DFT results

At the PET-MAD-S 1.6+D3(BJ) (machine-learned potential) level, Al<sub>2</sub>Sc<sub>4</sub>GaN<sub>7</sub> (I4mm) (+1.5% biaxial strain in the (110) plane) shows an E(ε) − E(0) of 6.290 meV atom⁻¹ and an avg. in-plane stress (+ = tension) of 6.390 GPa.

According to PBE, AlInAsSb (R3m) (-2.4% biaxial strain in the (0001) plane) has an E(ε) − E(0) of 11.64 meV atom⁻¹ and an avg. in-plane stress (+ = tension) of -2.731 GPa.

According to revPBE, LaYAl2O6 (R32) (-0.5% biaxial strain in the (0001) plane) has an E(ε) − E(0) of 0.696 meV atom⁻¹ and an avg. in-plane stress (+ = tension) of -2.077 GPa.

According to PBE0, SnO<sub>2</sub> (P3<sub>1</sub>21) (+0.5% biaxial strain in the (10-10) plane) (remark: doubtful: it includes the strain energy of another functional's geometry) has an E(ε) − E(0) of 0.514 meV atom⁻¹.

At the r2SCAN level, PbSiGe<sub>2</sub> (P3m1) (+1.5% biaxial strain in the (0001) plane, other dimensions held) (remark: doubtful: it includes the strain energy of another functional's geometry) shows an E(ε) − E(0) of 12.06 meV atom⁻¹.

According to PET-MAD-S 1.6 (machine-learned potential), SnSi<sub>3</sub>C<sub>2</sub>Ge<sub>2</sub> (P3m1) (-2% biaxial strain in the (0001) plane) has an E(ε) − E(0) of 9.510 meV atom⁻¹ and an avg. in-plane stress (+ = tension) of -4.618 GPa.

According to LDA, AlGa<sub>2</sub>PAs<sub>2</sub> (Imm2) (+2.4% uniaxial strain along [001]) has an E(ε) − E(0) of 3.276 meV atom⁻¹ and a uniaxial tensile stress (negative in compression) of 2.083 GPa.

According to CHGNet 0.3.0 (machine-learned potential), VTiBe<sub>4</sub> (F-43m) (+2.4% biaxial strain in the (110) plane, other dimensions held) has an E(ε) − E(0) of 12.09 meV atom⁻¹ and an avg. in-plane stress (+ = tension) of 7.418 GPa.